PBE0-D3(BJ)/SMD//B3LYP-D4 run on cleavage of the Si-H bond of SiH(CH₃)₂-H (a cluster model of hydrogen-rich SiC or SiCO) by OH⁻ in aqueous solution, 1 M etchant, 3 more waters treated explicitly, associative channel (remark: this method missed its lab check) finished: Gibbs energy of activation at 25 °C taken as the largest increase from the reactants or any preceding minimum = 77.0 kJ/mol, log10(k_Eyring/s⁻¹) per bond at 25 °C with 1 mol/L etchant = -0.7